Q: What does r²SCAN+U+rVV10 give for TlCdFe2I8 [P1, no. 1]?
A: The Bader volume averaged over Tl sites is 35.0 Å3, the Bader volume averaged over Cd sites is 19.0 Å3, the Bader volume averaged over Fe sites is 15.3 Å3 and the Bader volume averaged over I sites is 47.9 Å3.

Task: estimate the r²SCAN+U result for Ra2Cu(PO4)2 [C2/m].
Answer: hull distance 0.0 meV atom⁻¹, ρ 5.30 g/cc and formation energy per atom including spin-orbit coupling -2.723 eV/atom

Task: estimate the r²SCAN+rVV10 result for SeS [Fddd, no. 70].
Answer: electron effective mass along [010] 0.71 m0, effective mass of electrons along the crystallographic c axis 0.93 m0 and effective mass of electrons along the crystallographic a axis 1.2 m0

Task: estimate the r2SCAN result for WMoNiP3 [C2/m, no. 12].
Answer: N(EF) including spin-orbit coupling 0.41 per eV per atom

Q: What does r2SCAN give for PdPtAuSn [I-4m2]?
A: The bandwidth of hyperbolic dispersion is 0.00 eV and the mean interband ε″ (800–2500 nm) is 20.

Task: estimate the r2SCAN result for Mg2Ru2Sn [P4/mbm, no. 127].
Answer: Bader volume averaged over Mg sites 6.3 Å3, Bader volume averaged over Ru sites 27.2 Å3 and Bader volume averaged over Sn sites 24.4 Å3

Task: estimate the r²SCAN shifted to the HSE06 gap result for RbAmO2 [R-3m, no. 166].
Answer: index of refraction at 589 nm for light polarized perpendicular to the c-axis 2.51 and refractive index along the c axis at 589 nm 1.96

Task: estimate the r2SCAN result for ZrCo4Sn [F-43m, no. 216].
Answer: Zr spin moment magnitude (with SOC) 0.39 Bohr magnetons, Co spin moment magnitude (with SOC) 1.74 Bohr magnetons and total spin mag. moment incl. SO coupling 6.04 μB per formula unit